Compound & Symmetry & Case & Functional & Remark & Result \\
\hline
tetragonal V₇Ge & I4/mmm, No. 139 & neutral Ge-on-vanadium antisite (Ge_V) (site 2 of 3), Ge-rich case, periodic cell with 32 atoms & HSE06 hybrid DFT & doubtful: it includes the strain energy of another functional's geometry & formation energy -2.13 eV \\
orthorhombic WSnS₄ & Pmmn, No. 59 & nanosheet, layer number N = 1 & vdW-DF3-opt1 & - & density of states within about 0.2 eV of the Fermi level 0.354 states/eV per atom \\